First-principles data

Q: What does revPBE give for O4Pb2Ru in I4/mmm?
A: The average DOS within approximately ±0.2 eV of the Fermi level is 0.538 states/eV per atom.

Task: estimate the DFT-PBEsol result for La2RuAlO6 in P4/mmm (at 4.5 GPa).
Answer: average DOS within approximately ±0.2 eV of the Fermi level 0.347 states/eV per atom, electron spin polarization in an energy window around EF -2.51 % and maximum site-projected spin moment 0.080 μB

Q: What does r²SCAN+rVV10 give for CdPbSe2 in P-6m2 (remark: doubtful)?
A: The average DOS within approximately ±0.2 eV of the Fermi level is 0.215 states/eV per atom.

Task: estimate the WC result for CuNi2O3 in P-3m1.
Answer: average DOS within approximately ±0.2 eV of the Fermi level 0.492 states/eV per atom, electron spin polarization in an energy window around EF 57.73 % and maximum site-projected spin moment 1.219 μB